rupture of the Si–N linkage of Si(NH₂)₃–NHSiF₃ (a molecular model of silicon nitride) on reaction with the F⁻ ion in water, 3 additional explicit water molecules, 1 M etchant, associative mechanism by ωB97M-V/SMD//B3LYP-D4 (remark: this method missed its lab check) → complexation free energy at 25 °C (reactant complex minus separated reactants) 25.4 kJ mol⁻¹, first transition-state free energy referenced to the reactants at infinite separation (silicon–fluorine bond formation, 25 °C) 52.8 kJ mol⁻¹, Gibbs energy of the addition intermediate at 25 °C measured from the isolated reactants 39.7 kJ mol⁻¹, ΔG‡(TS2) with respect to the separated reactants for Si–N bond scission at 25 °C 79.1 kJ mol⁻¹, ΔG(separated reactants → product complex) at 25 °C 20.4 kJ mol⁻¹